DFT results

Q: What does r²SCAN on HSE06 geometries give for a complex of a B dopant on a Si site and a F dopant on an O site in α-quartz silicon(IV) oxide (P3221) (charge -1, spin 1/2, about C1 symmetry, nucleus: Si with 3 O at 1.65 Å, with the most spin) (remark: this charge is never the stable one)?
A: The site spin magnetisation (Voronoi-cell integration) is 0.629 electrons.

Task: estimate the hybrid DFT (HSE06) result for Zr in an interstitial position in c-elemental silicon (charge +2, spin 1, about C3v symmetry, nucleus: Si with 4 Si at 2.35 to 2.53 Å and 1 Zr at 2.79 Å, 2.79 Å from the atom with the most spin, mean of 3 alike).
Answer: site spin magnetisation (Voronoi-cell integration) 0.076 electrons, p-orbital spin population in the atom's PAW sphere 0.012 electrons and integrated d spin density inside the atomic PAW sphere 0.004 electrons